Relaxed structures from a DFT study of the gas-phase oxidative addition Rh(acac) + HF → RhH(acac)F; acac: acetylacetonate

They can include metastable forms and fragments. Learned potentials proposed many of the starting structures.

A free molecule (5 C, 1 F, 8 H, 2 O and 1 Rh atoms, singlet), relaxed in ωB97X-D3(BJ):
17
pbc="F F F"
Rh -1.824 0.645 1.575
C -1.11 -0.888 -2.364
H -1.707 -0.141 -2.909
H -1.713 -1.808 -2.303
H -0.185 -1.095 -2.918
C -0.844 -0.384 -0.969
O -1.876 -0.118 -0.282
C 0.485 -0.253 -0.511
H 1.283 -0.513 -1.205
C 0.863 0.134 0.777
C 2.318 0.161 1.164
H 2.59 1.185 1.462
H 2.97 -0.169 0.346
H 2.47 -0.485 2.042
O 0.085 0.484 1.739
F -2.107 1.237 3.372
H -1.697 2.007 0.985

The reactants' complex (5 C, 1 F, 8 H, 2 O and 1 Rh atoms, triplet), relaxed in ωB97X-D3(BJ):
17
pbc="F F F"
Rh -1.265 -0.437 2.328
C 0.457 -2.729 -0.942
H -0.425 -3.339 -1.19
H 0.96 -2.421 -1.867
H 1.134 -3.364 -0.35
C 0.016 -1.557 -0.088
O -0.571 -1.882 0.984
C 0.302 -0.248 -0.569
H 0.821 -0.214 -1.528
C 0.019 1.005 -0.002
C 0.443 2.255 -0.738
H 1.112 2.843 -0.092
H 0.952 2.038 -1.686
H -0.447 2.873 -0.936
O -0.578 1.209 1.109
F -1.693 1.95 3.205
H -1.237 2.018 2.362
